{"compound": "α-Al2O3", "space_group": "R-3c", "system": "C on O's site next to F on O's site, charge +1, spin 1, about C1 symmetry", "method": "HSE", "remark": "such values missed their lab check; the ground state is unsure; not corrected for spin contamination; values under 150 MHz may be the supercell's", "electron spin dipole-dipole part of the fine-structure parameter D [MHz]": 20825, "unsigned ZFS E value (electron spin dipolar term only) [MHz]": 126}
{"compound": "bixbyite In2O3", "space_group": "Ia-3", "system": "N on O's site next to a vacancy of In, charge 0, spin 1, on the In site with 6 O at a mean 2.19 Å, about C1 symmetry", "method": "DD-PBE0 on HSE06 geometries", "remark": "such values missed their lab check; not corrected for spin contamination", "electron spin dipole-dipole part of the fine-structure parameter D [MHz]": 32886, "unsigned ZFS E value (electron spin dipolar term only) [MHz]": 355}
{"compound": "cubic C", "space_group": "Fd-3m", "system": "pair made of a substitutional magnesium dopant and a substitutional oxygen dopant, net charge +2, S = 1 spin state, roughly trigonal (C_3v)", "method": "DD-PBE0 on HSE06 geometries", "remark": "such values missed their lab check; not corrected for spin contamination", "electron spin dipole-dipole part of the fine-structure parameter D [MHz]": 2164, "unsigned ZFS E value (electron spin dipolar term only) [MHz]": 0.00}
{"compound": "4H-SiC", "system": "cadmium substitutional on silicon, 4H host, h site of the Si sublattice, +1 charge state, spin-3/2, near-C3v symmetry", "method": "r2SCAN on HSE06 geometries", "remark": "such values missed their lab check; not corrected for spin contamination; values under 150 MHz may be the supercell's", "electron spin dipole-dipole part of the fine-structure parameter D [MHz]": 93, "unsigned ZFS E value (electron spin dipolar term only) [MHz]": 0.00}